When an ultrathin sheet of In8Te5SeS2 is calculated with DFT-r2SCAN, the E_mix (reference: In4Se3S and In4Te3S sheets of the same type) is -0.138 meV per atom.